Computed values

- SnPbSi3Ge5 (space group P1): r2SCAN+rVV10 (remark: doubtful: it includes the strain energy of another functional's geometry) ΔE_mix vs. C2 Sn2Si3Ge5 and C2 Pb2Si3Ge5 0.803 meV atom⁻¹